First-principles data

At the r²SCAN level, a neutral silicon vacancy defect in Hf₃SiO₈ (space group I4̄2m) (Si-rich conditions) shows a change of net moment of 0.0 μB.

According to r2SCAN+rVV10 with HSE06 band edges, K vacancy in K2AgAs3Se6 (space group P21/c) (site 4e at 0.08 0.12 0.24) has a transition level above valence band (0/-1) of 0.18 eV and a transition level below conduction band (0/-1) of 1.95 eV.

At the r2SCAN+rVV10 level, BiSbBr₆ (space group C2) shows an energy of formation of -0.73 eV/atom.

At the HSE06 level, P on Te's site next to P on Te's site in ZnTe (space group F-43m) (remark: a level of P_Te–P_Te(-1) may be missing; a lower state of P_Te–P_Te(-1) may be missing) shows a metastable transition level above valence band (0/-1) of 0.32 eV, a metastable transition level below conduction band (0/-1) of 1.92 eV, a metastable transition level above valence band (-1/-2) of 0.15 eV and a metastable transition level below conduction band (-1/-2) of 2.09 eV.

According to r²SCAN, S and V on each other's sites in VS (space group Cmcm) (charge: 0) (remark: ends as another defect, in which an exchanged atom lies far from the site that it was given) has an energy to exchange two nearby atoms of 9.19 eV.

At the r2SCAN with HSE06 band edges level, an antimony-on-neodymium antisite defect in Ba₂NdSbO₆ (space group R3̄) shows a zero phonon line (electron capture at charge +1) of 3.20 eV, a relaxation energy (electron capture at charge +1) of 0.95 eV, a mean phonon energy (electron capture at charge +1) of 66 meV, a lower bound on the Huang Rhys factor (electron capture at charge +1) of 14.4, a classical barrier to nonradiative capture (electron capture at charge +1) of 1.34 eV and an emission peak if radiative (electron capture at charge +1) of 2.25 eV.

At the r²SCAN level, migration of the boron interstitial in diamond-cubic Si (space group Fd3̄m) (q=+1) shows a migration barrier (in all three dimensions) of 0.74 eV.

At the r2SCAN+U+rVV10 level, Mn4SiO4(TeO3)Cl2 (space group P21/m) shows an exfoliation energy of 48.5 meV/Å², an exfoliation energy of 57 meV/atom, an exfoliation energy without relaxing the layer of 60.7 meV/Å² and a layer ionisation energy of 6.96 eV.

According to r2SCAN+U, the (01-11) surface of Al4Cr2O9 (space group P-3c1) (ending in half a plane of O over Al, half a plane of O and O, from the bulk band edges) has an ionization energy of 6.31 eV.

According to r2SCAN with HSE06 band edges, a chlorine-on-oxygen substitution in orthorhombic LaGaO₃ (4c position, (x, y, z) = (-0.01, 0.25, 0.93), growth chemical potentials minimizing the defect's E_form) (remark: further charges may be stable) has a formation energy with Fermi level at valence band top (charge +1) of -0.10 eV.

At the HSE06 level, a fluorine-on-sulfur substitution in Ag₂SnSe₂S (space group Cmc2₁) shows a transition level above valence band (+1/-1) of 0.42 eV and a transition level below conduction band (+1/-1) of 0.39 eV.

According to r2SCAN+rVV10, the (310) face of Na₂AuBi (space group Cmcm) (outermost layer Na, subsurface Bi, Na and 2 Au) has a surface energy of 0.45 J/m2.

At the r2SCAN+rVV10 level, the (112̄0) face of MgZnTeSe (space group R3m) (outermost layer MgZnTeSe, subsurface MgZnTeSe) shows an outer atoms move out from slab middle (Te) of 0.27 Å, an outer atoms move out from slab middle (Zn) of -0.48 Å, an outer atoms move out from slab middle (Se) of 0.06 Å and an outer atoms move out from slab middle (Mg) of -0.52 Å.

According to r²SCAN, the (010) face of NbCo₂B (space group P2₁/c) (outermost layer 2 Co, subsurface NbB) has a surface energy of 3.23 J/m2.

According to r2SCAN+rVV10 with HSE06 band edges, F on O's site in C9H5CrNO4 (space group P21/c) (site 4e at 0.45 0.62 0.05) has a transition level above valence band (0/-1) of 1.90 eV and a transition level below conduction band (0/-1) of 0.80 eV.

At the HSE06 level, the (110) face of Ag₂Ga₂Te₃S (space group C2) (outermost layer S, subsurface Ga, from the bulk band edges) shows an electron affinity of 4.34 eV.